Within r2SCAN on HSE06 geometries, the C(O)–C(O) center in orthorhombic HfO2 (hafnium oxide) (space group No. 29) (charge -1, spin 1/2, on the O site with 4 Hf at a mean 2.18 Å and the O site with 4 Hf at a mean 2.18 Å, about C1 symmetry, nucleus: Hf with 5 O at 2.07 to 2.22 Å and 2 C at 2.14 to 2.18 Å, 2.18 Å from the atom with the most spin) (remark: the electron may be partly the host's own) is found to have a Voronoi spin population of the atom of -0.009 electrons.

Within RPBE//rev-vdW-DF2, Ti(NH2)(HI)I2* → Ti(NH2)I2* + HI* on N/Ti-terminated TiN(100) (remark: a bond is so stretched that an adsorbate may be little more than its pieces; no saddle was found on the path; the top lies below the separated reactants or products) is found to have an activation energy along the proposed path, from the adsorbed reactant of -0.08 eV.

AlN (wurtzite), Ca content 8.33% and Zr content 8.33% of cation sites ((0001) film at +1% biaxial strain, one quasi-random Al40Ca4Zr4N48 cell, lowest unconstrained path found for polarization reversal in 48 formula units) was studied in r2SCAN+rVV10 (remark: not checked against measurements), where its ferroelectric switching barrier equals 67.5 meV per formula unit.

Within DD-PBE0 on HSE06 geometries, Ag(Ti) in tetragonal strontium titanate (charge -2, spin 1/2, about Ci symmetry, nucleus: Ti with 6 O at 1.80 to 2.02 Å, 3.89 Å from the atom with the most spin, mean of 2 alike) (remark: some of the distortion may be the host's own) is found to have a Voronoi spin population of the atom of 0.012 electrons.

Within a mean-field microkinetic model on rev-vdW-DF2 (worse than guessing on published processes), thermal ALD of W on W(110) from W(CO)6, then (CH3)3CNH2 (doses: 10 Pa for 2 s then 100 Pa for 10 s, with 5 s purges) (remark: this model missed its lab check; the model has no sink for the precursor's carbon, so any that stays limits growth; no growth of W, with solid WC favoured; that may be false, as this functional puts deposition too far uphill) is found to have a net areal density of W atoms added per cycle at 100 °C of 0.00 atoms/nm², a net areal density of W atoms added per cycle at 200 °C of 0.00 atoms/nm², a net areal density of W atoms added per cycle at 300 °C of 0.00 atoms/nm² and a net areal density of W atoms added per cycle at 400 °C of 0.00 atoms/nm².

Within r2SCAN ΔSCF, the Al(Ga)–In(Ga) center in monoclinic gallium oxide (charge 0, on the Ga site with 6 O at 1.94 to 2.07 Å, atom: O with 1 Ga at 1.83 Å, 1 Al at 1.86 Å and 1 In at 2.10 Å, 1.9 Å from the defect) (remark: such values missed their lab check) is found to have an O 1s binding energy shift with respect to the corresponding site in the pristine bulk of -0.15 eV, an O 1s core-level shift with respect to the site-averaged pristine bulk value of -0.37 eV, an initial-state component of the oxygen 1s XPS chemical shift, referenced to the same crystallographic site in the defect-free host of -0.27 eV and a core-hole screening component of the oxygen 1s XPS chemical shift vs. the same crystallographic site in the defect-free crystal of 0.12 eV.

Within r2SCAN+rVV10, the etch step (*Si)2SiBr2 + HBr(g) → (*Si)SiBr3 + *SiH (HBr breaking the Si-Si back bond; once the site has reacted with 1 HBr) on hydrogen-terminated silicon (111) with one Si-H bond per top-layer atom (1.15 nm² cell) (remark: other bonds change too) is found to have a barrier ZPE correction (referenced to the adsorbed initial state) of -0.07 eV, a ΔZPE (separated reactants → TS) of -0.04 eV and a zero-point energy correction to the reaction energy relative to the separated reactants of 0.02 eV.

An In atom (bonded to 4 O at 2.01 to 2.14 Å) in amorphous In-Ga-Zn-O (In:Ga:Zn = 2:1:3) (defect-free, quenched sample 6) was studied in LAK on r2SCAN geometries (remark: such values missed their lab check, which had only other elements; a learned potential made the glass), where its ¹¹⁵In quadrupolar coupling constant C_Q equals 342 MHz.

Hg on C's site in C (space group Fd-3m) (charge -1, spin 1/2, about C3v symmetry, nucleus: C with 4 C at 1.54 to 1.57 Å, 4.7 Å from the atom with the most spin, mean of 3 alike) was studied in HSE06, where its ¹³C isotropic hyperfine parameter a_iso equals 7.75 MHz, its dipolar ¹³C hyperfine coupling constant T (A∥ = a_iso + 2T) equals 0.63 MHz, its Voronoi spin population of the atom equals 0.006 electrons, its s-orbital spin population in the atom's PAW sphere equals 0.001 electrons and its atomic p spin population ρp (PAW sphere) equals 0.002 electrons.

Within RPBE//r2SCAN+rVV10, the etch step (*N)3Si(NH2) + HCl(g) → (*N)2SiCl(NH2) + *NH (HCl breaking the Si-N back bond) on amorphous Si3N4 with 4.3 NH2 and 4.3 NH per nm² (at a site where one Si atom starts bonded to N at 1.73, N at 1.73, N at 1.79, N at 1.79 Å, 1.16 nm² cell) (remark: not checked against measurements; one patch of a glass that a learned potential made; one site of one small amorphous model; the surface is metastable, as it has a lower form) is found to have a minimum ΔE_rxn over the sites sampled (separated reactants → product) of -0.89 eV.

An O atom (bonded to 1 In and 2 Ga; 3.05 Å from the defect) at an O vacancy (charge +2; the missing O was bonded to 2 In, 1 Ga and 1 Zn; nearest metals In at 2.5 Å, Zn at 2.5 Å, In at 2.6 Å, Ga at 3.1 Å and Ga at 3.1 Å) in amorphous In-Ga-Zn-O (In:Ga:Zn = 3:2:1) was studied in r2SCAN (remark: such values missed their lab check; a learned potential made the glass), where its ¹⁷O NMR quadrupolar coupling parameter C_Q equals 5.20 MHz and its electric field gradient asymmetry parameter equals 0.79.

Within r2SCAN, interstitially incorporated Be in amorphous TiN (relaxed from the largest voids, mean over sites) (remark: this method missed its lab check; a learned potential made the glass; single hops understate the barrier to diffusion) is found to have a migration barrier of the lowest-energy single hop, relative to its starting site of 1.20 eV and an E_sol(TS) of the lowest-barrier hop, ref. bulk Be of 0.98 eV.

Within HSE06 ΔSCF on r2SCAN+rVV10 geometries, a Si atom (bonded to 2 H and 2 N, and to O of the surface) of intact adsorbed SiH2(NEt2)2 on bare monoclinic ZrO2(-111) (coverage 0.75 per nm²) (remark: its lab check passed, but had no case like this) is found to have a Si 2p3/2 binding energy (referenced to the vacuum level of the adsorbate-free surface, calibrated to one measured line) of 106.15 eV.

Within r2SCAN-D4//ωB97X-D3(BJ), the gas-phase dissociative ionization e⁻ + Co(MeCp)(C4H6) → Co(MeCp)⁺ + 1,3-C4H6 + 2 e⁻ (ligand: butadiene) (remark: not checked against measurements; the double hybrid and the other functionals disagree) is found to have a thermodynamic threshold energy at 0 K of 9.76 eV.

The ligand transfer F* + SnCl4 → Cl* + SnFCl3, which hands Cl to a top Li atom (originally bonded to 5 F) on LiF (100) (1.18 nm² cell) was studied in rev-vdW-DF2//r2SCAN+rVV10 (remark: not checked against measurements), where its E_ads before reaction (negative = bound) equals -0.35 eV and its ΔE_rxn (separated reactants → separated products) equals 0.70 eV.

Within ωB97M-V/SMD//B3LYP-D4, the aqueous cleavage of the Si-N bond of Si(NH2)3-N(CH3)SiH3 (a cluster model of SiCN) by water (3 further explicit waters, in pure water, associative path) (remark: this method missed its lab check) is found to have an electronic energy of the addition intermediate Int2 relative to the separated-reactant asymptote of -62.5 kJ/mol and an electronic energy of transition state 3, where the silicon–oxygen bond forms, relative to infinitely separated reactants of -5.0 kJ/mol.